| Crystal | Symmetry | System | Theory | Remark | Result | experimental value |
|---|---|---|---|---|---|---|
| lithium niobite (LiNbO2) | - | Na substitutional on Li (Na_Li), dopant: Na, 12.5% | r2SCAN | - | theoretical widest gap near the Fermi level 1.838 eV; theoretical gap between filled and empty levels 1.838 eV | - |
| Mg2Cd3S4Te | I-4m2 | - | MS0 | - | theoretical widest gap near the Fermi level 1.333 eV; theoretical gap between filled and empty levels 1.333 eV | - |
| Sr4Bi2O | P21/m, #11 | neutral Sr vacancy defect (v_Sr) (site 3 of 3), 28-atom supercell | HSE06 | - | theoretical widest gap near the Fermi level 0.753 eV; theoretical gap between filled and empty levels 0.753 eV | - |
| RaI4 | P-1, #2 | Br substitutional on I (Br_I) (site 2 of 4), on 1 of 24 sublattice sites | sX-LDA | - | theoretical widest gap near the Fermi level 1.939 eV; theoretical gap between filled and empty levels 1.939 eV | - |
| Zn4SSe3 | P-43m, #215 | Sb substitutional on S (Sb_S), on 1 of 4 sublattice sites | r2SCAN+rVV10 | - | theoretical widest gap near the Fermi level 1.602 eV; theoretical gap between filled and empty levels 0.000 eV | - |
| half-Heusler TiPtGe | - | Au substitutional on Ti (Au_Ti), on 1 of 8 sublattice sites | LDA | - | theoretical widest gap near the Fermi level 0.461 eV; theoretical gap between filled and empty levels 0.000 eV | - |
| cubic spinel cadmium indate | - | Cu substitutional on In (Cu_In), on 1 of 8 sublattice sites | HSE06 | - | theoretical widest gap near the Fermi level 2.221 eV; theoretical gap between filled and empty levels 2.221 eV; net spin moment of the cell 2 μB; largest spin moment on one atom 1.077 μB | - |
| Sc2VAlO6 | R3 | Sn substituting for V, 1 in 4 | r2SCAN+rVV10 | - | theoretical widest gap near the Fermi level 2.676 eV; theoretical gap between filled and empty levels 0.000 eV | - |
| GaB4P4Sb | I-4 | neutral P vacancy, 30-atom cell | B3LYP | doubtful: the moment doesn't fit the electron count, so bands are partly filled on this k-mesh | theoretical widest gap near the Fermi level 0.664 eV; theoretical gap between filled and empty levels 0.000 eV; net spin moment of the cell 0.750 μB; largest spin moment on one atom 0.268 μB | - |
| low-pressure magnesium boron nitride | - | - | PBEsol | - | theoretical widest gap near the Fermi level 1.305 eV; theoretical gap between filled and empty levels 1.305 eV | - |
| aluminum nitride | Fm-3m, #225 | Mo substitutional on Al (Mo_Al), on 1 of 27 sublattice sites | HISS | - | theoretical widest gap near the Fermi level 3.573 eV; theoretical gap between filled and empty levels 3.573 eV; net spin moment of the cell 3 μB; largest spin moment on one atom 1.839 μB | undoped AlN (hexagonal): band gap = 6.2 eV (300 K, direct) |
| Rb2LaBiS4 | P2/m | Sr substituting for La, 1 in 4 | HSE06 | - | theoretical widest gap near the Fermi level 2.472 eV; theoretical gap between filled and empty levels 0.000 eV | - |
| In7Te10 | R32 | - | B3LYP | - | theoretical widest gap near the Fermi level 1.882 eV; theoretical gap between filled and empty levels 1.882 eV | - |
| Mg3CdSn2O8 | Imm2, #44 | - | LAK | - | theoretical widest gap near the Fermi level 2.930 eV; theoretical gap between filled and empty levels 2.930 eV | - |
| MgCd4HgTe6 | Cm | neutral Mg interstitial, 36-atom cell | DD-r2SCANH | - | theoretical widest gap near the Fermi level 1.212 eV; theoretical gap between filled and empty levels 1.212 eV | - |
| KHgC2N2I | Cmcm | Rb substituting for K, 1 in 6 | HISS+SOC | - | theoretical widest gap near the Fermi level 3.561 eV; theoretical gap between filled and empty levels 3.561 eV | - |